Calculated properties

DFT-LDA run on MoSeTe, sheet, +1.2% biaxial strain in its plane (remark: doubtful) finished: electron affinity = 4.53 eV
DFT-LDA run on SnGeS2, sheet, +1.5% uniaxial strain in its plane, at right angles to a shortest lattice vector finished: electron affinity = 4.18 eV
GGA-PBEsol run on MoSTe, sheet, +3% biaxial strain in its plane (remark: doubtful) finished: electron affinity = 3.75 eV
HSE03 run on ordered BiInSe0.5Te2.5, freestanding sheet (remark: doubtful) finished: electron affinity = 4.46 eV
GGA-PBE run on HfS3 (hafnium trisulphide), freestanding sheet finished: electron affinity = 4.93 eV
r2SCAN meta-GGA run on ZrTiSnSe6, freestanding sheet, -1.2% equibiaxial in-plane strain finished: electron affinity = 5.45 eV
GGA-PBE run on AuAlSe2, sheet, +0.75% biaxial strain in its plane (remark: doubtful) finished: electron affinity = 4.64 eV
HSE06 hybrid DFT run on ordered Sn0.5Si0.5SSe, freestanding sheet, using the SnGeS2Se2 cell parameters (remark: doubtful) finished: electron affinity = 5.81 eV
r2SCAN meta-GGA run on SnO (tin(II) oxide), freestanding sheet, uniaxially strained by -3% along a shortest lattice vector finished: electron affinity = 2.37 eV
GGA-PBEsol run on ordered Sn0.5Ge0.5Te, freestanding sheet (remark: doubtful) finished: electron affinity = 3.30 eV
DFT-LDA run on Sb (elemental antimony), freestanding sheet finished: electron affinity = 3.88 eV
r²SCAN+rVV10 run on SnO2 (tin(IV) oxide), freestanding sheet, using the PtO2 cell parameters finished: electron affinity = 5.19 eV